Calculated properties

compound	symmetry	system	method	remark	result
reaction Ru(cymene)(chd)* → Ru(chd)* + cymene* on Ru(10-15) precovered with 5.9 CO per nm²	-	1.69 nm² cell, chd: 1,3-cyclohexadiene, cymene: p-cymene	rev-vdW-DF2	this method missed its lab check on clean surfaces' barriers; the barrier may be too high, as the path starts above the reactants' lowest state; any barrier to entering the layer is left out; only an estimate, as no saddle converged	transition-state energy relative to the gas-phase reactant -2.80 eV
zinc-blende GaSb	F-43m, #216	beryllium substituting for gallium, charge-state-specific ground-state geometry	HSE06 hybrid DFT	not checked against measurements	elastic dipole P at charge -1, Fermi level at the valence band maximum, with Pij = P δij (positive for expansion of the host) -5.6 eV
Si2N2O/Si(001) stack	-	O atom (bonded to 2 Si at 1.58 to 1.61 Å with an angle of 147°; 3.0 Å from the defect's centre; 2.6 Å into the amorphous Si2N2O from the interface) at a Si dangling bond (backed by two N and one O) with added F (charge 0; 3.2 Å into the amorphous Si2N2O from the interface) in a stack	r2SCAN ΔSCF on HSE06 geometries	atoms' shifts narrowly missed their lab check; one small model of the interface	O 1s BE shift (reference: mean peak position inside the amorphous Si2N2O, defect absent) -0.15 eV
amorphous In-Ga-O with In:Ga = 1:2	-	O atom (of a hydroxyl; neighbours In at 2.16 Å (which has 6 O), In at 2.20 Å (5 O), Ga at 2.26 Å (6 O); H at 0.989 Å; 0.99 Å from the defect) at interstitial H (charge +1; as a hydroxyl; nearest metals Ga at 2.3 Å, In at 2.5 Å, In at 2.5 Å, Ga at 2.7 Å and Ga at 2.9 Å), 1 eV broadening, energies calibrated against the measured ZnO peak	r2SCAN with a full core hole	not checked against measurements; a learned potential made the glass	X-ray absorption cross-section σ at O K-edge peak 1 of 2 1.33 Mb; maximum cross-section σ_max of O K-edge absorption peak 2 of 2 1.12 Mb
gaseous ZnEt(OtBu)	-	name: (tert-butoxo)(ethyl)zinc	binary-encounter-Bethe (BEB) theory on G0W0 levels//ωB97X-D3(BJ)	not checked against measurements	E(σ_max) for electron-impact ionization 80 eV
slab model of the orthorhombic Pca21 HfO2 (011) surface (free-standing, 8 cation layers)	-	bulk P ∥ c, 1×2 cell, 1 × [F⁻(ads) on the +P face, substitutional F_O on the −P face] per 74 Å² cell	LDA on r2SCAN+rVV10 geometries	not checked against measurements; includes the effect of the field from its faces' net charge; the bare film is only metastable	reaction energy per pair of surface charges added to the bare film, consuming HF and releasing H2O (negative = favorable) -4.427 eV
reaction AlH(CH3)2* → AlH(CH3)* + CH3* on Al-terminated γ-TiAl(110) precovered with 8.8 Cl per nm²	-	A = 1.37 nm²	rev-vdW-DF2	this method missed its lab check on clean surfaces' barriers; the layer has a lower arrangement that the search missed; the surface itself rearranges; counts from the reactant's rearranged layer; the top may be too high, as its layer is in a higher form than the reactant's; the search may have missed a lower arrangement of the layer; may include a further rebuilding of the surface; the layer is metastable	transition-state energy relative to the gas-phase reactant -0.92 eV
HfZrO4	Pc, #7	strontium substituting for hafnium, total magnetization (μB): 1 for q = +1, 0 for q = 0	DD-r2SCAN	the same atoms are lower as another defect; the host also self-traps holes; such values missed their lab check	vertical photoionization energy for hole emission from charge state +1 2.55 eV
InN (000-1) face covered with adsorbed hydrogen	-	reaction GaCl(g) + H* → GaHCl* (insertion in a surface bond) at a surface N atom, fractional H surface coverage 0.75, slab supercell with 1.30 nm² surface area per side	RPBE//r2SCAN+rVV10	not checked against measurements	activation barrier relative to the adsorbed state 1.81 eV; transition state energy with respect to the isolated reactants 0.98 eV; activation energy of the reverse reaction 0.88 eV
amorphous In-Zn-O with In:Zn = 1:2	-	O atom (bonded to 1 In and 3 Zn; 2.40 Å from the defect) at an O vacancy (charge 0; the missing O was bonded to 2 In and 2 Zn; nearest metals Zn at 1.5 Å, Zn at 1.6 Å, In at 2.3 Å, In at 2.6 Å and Zn at 2.9 Å)	LAK on r2SCAN geometries	such values missed their lab check; a learned potential made the glass	NQCC C_Q for ¹⁷O 1.59 MHz
bare (111)-oriented Cu	-	band of the skeletal bend at C bonded to Mo and O (mixed with the skeletal bend at Mo bonded to five C and four Cu; the 3rd highest in wavenumber of 3 such; 3 modes per cell) at the reacting site after the step Mo(CO)6 → Mo(CO)5* + CO*, simulation cell of 0.9 nm²	r2SCAN+rVV10	such values missed their lab check in r2SCAN+rVV10; the product may have lower forms	mean harmonic wavenumber weighted by IR intensity 356 1/cm
amorphous In-Zn-O with In:Zn = 2:1	-	O atom (bonded to 1 In and 3 Zn; 3.19 Å from the defect) at an O vacancy (charge +2; the missing O was bonded to 4 In; nearest metals In at 2.3 Å, In at 2.4 Å, In at 2.5 Å, In at 2.8 Å and Zn at 3.4 Å)	HSE06 on r2SCAN geometries	such values missed their lab check; a learned potential made the glass	NQCC C_Q for ¹⁷O -2.95 MHz